Within DFT-r2SCAN, N on O's site in MgO (space group Fm-3m) (net spin 2 μB at charge +1 and 1 μB at charge 0) (remark: such energies were too low in their lab check) is found to have a vertical photoluminescence energy for electron capture at charge +1 of 4.22 eV and a vertical optical transition energy for hole ionization at q = +1 of 1.47 eV. Within r2SCAN+rVV10, the removal of one surface atom as H2O(g) on hydroxylated monoclinic HfO2 (001) surface with 7.6 bridging OH/nm², after uptake of 0.9 HCl/nm² (lateral cell area of 1.05 nm²) (remark: not checked against measurements; an upper bound) is found to have a lowest-energy removal cost among the sites examined, any ligands taken off the surface of 2.03 eV. Within r2SCAN+rVV10//rev-vdW-DF2, the reaction Zn(C2H5)2(g) + 1/4 [CuCl]4(g) → Cu(s) + Zn(C2H5)Cl(g) + 1/2 C2H4(g) + 1/2 C2H6(g) (remark: this method missed its lab check, putting depositions too far uphill) is found to have a ΔE_rxn (electronic) of -1.20 eV, a free energy of reaction, ΔGr, at 200 °C and a partial pressure of 1 bar for each gas of -1.65 eV, a free energy of reaction, ΔGr, at 300 °C and a partial pressure of 1 bar for each gas of -1.74 eV and a free energy of reaction, ΔGr, at 400 °C and a partial pressure of 1 bar for each gas of -1.82 eV. interstitial H in amorphous In-Ga-Sn oxide (In:Ga:Sn = 4:1:1) was studied in DFT-r2SCAN (remark: a learned potential made the glass; not checked against measurements; some of its traps are shallow in r2SCAN, and may ionise in a larger cell), where its standard deviation across sites of the energy of a hydroxyl next to two trapped electrons relative to the hydride in charge state -1 equals 0.46 eV. Within DFT-r2SCAN, an In atom (bonded to 5 O; to 4 O without the defect; 3.83 Å from the defect) at an O vacancy holding one H (charge +1; as H on metal; the missing O was bonded to 2 Ga and 1 Zn; nearest metals Ga at 1.7 Å, Zn at 2.2 Å, Ga at 2.2 Å, Zn at 2.8 Å and Ga at 3.2 Å) in amorphous InGaZnO_x (In/Ga/Zn molar ratio 2/3/1) (remark: such values missed their lab check, which had only other elements; a learned potential made the glass; includes a lasting rearrangement of the glass) is found to have a ¹¹⁵In NQCC (C_Q) of -286 MHz and an EFG asymmetry parameter η of 0.59. Within PBE0-D3(BJ) on r2SCAN+rVV10 geometries, one H2O molecule in ZnSnO3 in non-crystalline form (remark: not checked against measurements; a learned potential made the glass; for the intact gas, which may also react with the glass; may be too low, as a cell with no path isn't counted) is found to have a barrier to permeation (highest point of the easiest path through the glass, relative to the free gas, median from one cell) of 2.61 eV. Within RPBE//r2SCAN+rVV10, the reaction Ga* + 3 F* + iPrOH(g) → Ga vacancy + GaF2(OiPr)(g) + HF(g) at a top Ga atom (originally bonded to 5 F) on GaF3(01-12) at its fivefold site (2.01 nm² cell) (remark: r2SCAN+rVV10 missed its lab check on which materials etch) is found to have an energy of the overall reaction per atom removed of 2.52 eV. Within HISS, the Co_{Al} defect in rhombohedral perovskite LaAlO3 (total magnetization (μB): 0 for q = 0, 1 for q = -1, metastable minimum for q = -1) (remark: a lower electronic state was found; such values missed their lab check) is found to have an emission FWHM at 0 K for electron capture in charge state 0 of 0.72 eV and a photoluminescence linewidth at 0 K for recombination of a valence-band hole with the defect in charge state -1 of 0.67 eV.